Simulation summary

Formula	Symmetry	Case	Method	Result
TiSi₂ (titanium silicide)	#63	diffusion of interstitial He, at the highest-energy saddle point for 3D diffusion, He coordinated by 4 Si and 1 Ti	DFT-r2SCAN	vibrational quantum of He for the lower of two modes orthogonal to the reaction coordinate (rigid host) 81 meV; higher vibrational energy ħω of He perpendicular to the migration path (host atoms fixed) 84 meV
RhSi (rhodium silicide)	#62	diffusion of interstitial He, He kick-out mechanism on the Si sublattice, rate-limiting saddle for [010] diffusion, 4 Si and 5 Rh around He, host Si relaxed off-site	DFT-r2SCAN	vibrational quantum of He for the lower of two modes orthogonal to the reaction coordinate (rigid host) 68 meV; higher vibrational energy ħω of He perpendicular to the migration path (host atoms fixed) 82 meV
RhAl	Pm-3m	He trapped at a vacancy of Rh, He next to 8 Al and 6 Rh	DFT-r2SCAN	smallest ħω of the three localized He modes in a rigid host lattice 64 meV; He vibrational energy ħω (middle of three modes, frozen host lattice) 64 meV; highest vibrational mode energy ħω of He (host atoms fixed) 64 meV
intermetallic AuAl₂	#225	He bound to the Au vacancy, He adjacent to 8 Al and 5 Au	DFT-r2SCAN	smallest ħω of the three localized He modes in a rigid host lattice 59 meV; He vibrational energy ħω (middle of three modes, frozen host lattice) 63 meV; highest vibrational mode energy ħω of He (host atoms fixed) 63 meV